First-principles data

DFT-PBEsol predicts that Rb3 Sb1 Te3 (R3m) (remark: doubtful) has a mean electronic relative permittivity of 5.628 and a long-wavelength refractive index (mean over directions) of 2.372.

DFT-PBEsol gives Ac3 Cs2 K1 Te6 (C2/m) a mean electronic relative permittivity of 5.867 and a long-wavelength refractive index (mean over directions) of 2.422.

DFT-PBEsol gives O1 Se5 Zn6 (P31m) (remark: doubtful) a mean electronic relative permittivity of 7.504, a mean lattice thermal conductivity at 300 K of 8.585 W/(m K), a lattice thermal conductivity across the c axis at 300 K of 8.352 W/(m K), a lattice thermal conductivity along the c axis at 300 K of 9.049 W/(m K), a mean lattice thermal conductivity at 300 K with a single isotope of each element of 8.890 W/(m K) and a long-wavelength refractive index (mean over directions) of 2.739.

DFT-PBEsol predicts that ordered K<sub>0.5</sub>Na<sub>0.5</sub>C (Pmmn) has a mean electronic relative permittivity of 2.760 and a long-wavelength refractive index (mean over directions) of 1.661.

r2SCAN+D3(BJ) gives Bi1 Nb1 O4 (Cmc2<sub>1</sub>) (uniaxial strain ε = +1.5% along [010]) a mean electronic relative permittivity of 5.859 and a long-wavelength refractive index (mean over directions) of 2.420.

DFT-PBEsol predicts that K2 P2 Pb1 Sn1 (P3m1) (remark: doubtful) has a mean electronic relative permittivity of 9.878 and a long-wavelength refractive index (mean over directions) of 3.143.

DFT-PBEsol gives Cs3 F3 O3 W1 (R3) a mean electronic relative permittivity of 2.770, a long-wavelength refractive index (mean over directions) of 1.664 and a birefringence (extraordinary less ordinary index) of -0.063.

DFT-PBEsol predicts that Li1 O3 Ta1 (P-1) has a mean electronic relative permittivity of 3.855 and a long-wavelength refractive index (mean over directions) of 1.964. Measurements on Li1 O3 Ta1 (R3c) find an electronic permittivity of 4.53 (single crystal, along c, 300 K, infrared reflectivity fit) and a refractive index of 2.18 (at 633 nm, zero field).

DFT-PBEsol gives Mg2 Se3 Si1 Te1 (Cm) a mean electronic relative permittivity of 5.636 and a long-wavelength refractive index (mean over directions) of 2.374.

DFT-PBEsol gives SrAg2Se2 (I4/mmm) (remark: doubtful) a mean electronic relative permittivity of 11.11 and a long-wavelength refractive index (mean over directions) of 3.332.

DFT-PBEsol gives MgCd4Se5 (I-4) (remark: doubtful) a mean electronic relative permittivity of 7.006, a mean lattice thermal conductivity at 300 K of 4.819 W/(m K), a lattice thermal conductivity across the c axis at 300 K of 4.964 W/(m K), a lattice thermal conductivity along the c axis at 300 K of 4.530 W/(m K), a mean lattice thermal conductivity at 300 K with a single isotope of each element of 4.886 W/(m K) and a long-wavelength refractive index (mean over directions) of 2.647.

DFT-r2SCAN gives Ac1 Na1 Pb2 S2 Se2 (Imm2) (remark: doubtful) a mean electronic relative permittivity of 9.555 and a long-wavelength refractive index (mean over directions) of 3.091.

DFT-r2SCAN gives KNaZr2O6 (Cm) a mean electronic relative permittivity of 3.547 and a long-wavelength refractive index (mean over directions) of 1.883.

DFT-PBEsol gives In2Ga5AlP8 (P3m1) (remark: doubtful) a mean electronic relative permittivity of 10.35, a mean lattice thermal conductivity at 300 K of 27.67 W/(m K), a lattice thermal conductivity across the c axis at 300 K of 32.81 W/(m K), a lattice thermal conductivity along the c axis at 300 K of 17.38 W/(m K), a mean lattice thermal conductivity at 300 K with a single isotope of each element of 28.53 W/(m K) and a long-wavelength refractive index (mean over directions) of 3.217.

PBEsol+D3(BJ) predicts that ordered AgAl<sub>0.5</sub>Ga<sub>0.5</sub>S<sub>2</sub> (I-4) has a mean electronic relative permittivity of 6.796, a long-wavelength refractive index (mean over directions) of 2.607 and a birefringence (extraordinary less ordinary index) of -0.064.

DFT-PBEsol gives ordered In<sub>0.25</sub>Al<sub>0.75</sub>Sb (Pmm2) (uniaxial strain ε = -0.8% along [100]) (remark: doubtful) a mean electronic relative permittivity of 13.00 and a long-wavelength refractive index (mean over directions) of 3.606.